DFT results

At the DFT-r2SCAN level, Zr2PbC MAX phase (at the r2SCAN equilibrium geometry) shows a product ρλ of resistivity and mean free path (constant mean free path, along a) of 10.8 ×10⁻¹⁶ Ω m², a product ρλ of resistivity and mean free path (constant mean free path, along c) of 35.0 ×10⁻¹⁶ Ω m² and a product ρλ of resistivity and mean free path (constant mean free path, from the conductivity's mean over directions) of 14.0 ×10⁻¹⁶ Ω m².
At the one-shot HSE06 on r2SCAN+rVV10 orbitals and geometries level, a freestanding (110)-oriented monoclinic HfO2 (P21/c) thin film with a thickness of 8 cation layers (38 Å² surface cell, 1 NH3 added to each of the top and bottom faces) (remark: not checked against measurements) shows a surface energy (mean of both faces, relative to the crystal and free NH3 at 0 K) of 0.94 J/m2, an energy relative to the bulk monoclinic (P21/c) phase and free NH3 at 0 K of 279.0 meV per cation and an energy change from the bare film (per NH3 taken up, negative if favorable) of -1.351 eV.